## the reaction Ni(dmap)* + H* → Ni* + Hdmap* on Ni(111), Hdmap: 1-dimethylamino-2-propanol, dmap: 1-dimethylamino-2-propoxide
rev-vdW-DF2 results
remark: this method missed its lab check
activation barrier from the separately adsorbed reactants: 1.72 eV